Computed values

PBEsol+D3(BJ) gives As1 Ba3 Br3 P2 Sr3 [Cm, no. 8] an enthalpy of mixing ΔH_mix from the R3m end members BaSrPBr and BaSrAsBr of 0.587 meV/atom.